TiV5Au2 (P-4m2) by r²SCAN → average Bader volume of Ti 10.5 Å3, average Bader volume of V 12.2 Å3, average Bader volume of Au 23.6 Å3
CaAu6 (C2/c) by r²SCAN → average Bader volume of Ca 13.2 Å3, average Bader volume of Au 20.5 Å3
AgIr2F11 (I4/mcm) by r²SCAN → average Bader volume of Ag 18.9 Å3, average Bader volume of Ir 11.0 Å3, average Bader volume of F 14.1 Å3
C6H6Br2O3 (C2/c) by r2SCAN+rVV10 → average Bader volume of C 9.6 Å3, average Bader volume of H 3.4 Å3, average Bader volume of O 16.8 Å3, average Bader volume of Br 35.1 Å3
BaCm2Si3O10 (P21/m) by r²SCAN → average Bader volume of Ba 25.5 Å3, average QTAIM atomic volume of Cm 17.6 Å3, average Bader volume of Si 2.8 Å3, average Bader volume of O 15.9 Å3
Au5Al (Cmmm) by r²SCAN → average Bader volume of Au 18.9 Å3, average Bader volume of Al 7.8 Å3
Rb3PbPu3Se8 (R-3m) by r2SCAN+rVV10 → average Bader volume of Rb 29.5 Å3, average Bader volume of Pb 25.8 Å3, average Bader volume of Pu 20.8 Å3, average Bader volume of Se 38.4 Å3
perovskite KCuF3 (I4/mcm) by r2SCAN+U → average Bader volume of K 17.8 Å3, average Bader volume of Cu 8.7 Å3, average Bader volume of F 13.4 Å3